Calculated properties

MnPt2Zn8 in Immm by DFT (r2SCAN) => absolute local spin moment on Mn including SOC 3.63 μB